a single Mo adatom on the Cu(111) surface alloy with 25 at.% Sn in the outermost layer was studied in r2SCAN+rVV10 (remark: functionals disagree on its spin; the added element's arrangement is assumed), where its shortest interatomic distance to Cu at the top of the lowest hopping barrier equals 2.43 Å, its elevation above the unadsorbed surface's outermost atom at the activated state of the easiest hop equals 1.49 Å, its Bader charge at the transition state for the most favourable hop equals 0.41 e and its magnitude of the adatom's Hirshfeld magnetic moment (spin only) at the easiest hop's transition state equals 3.84 μ_B.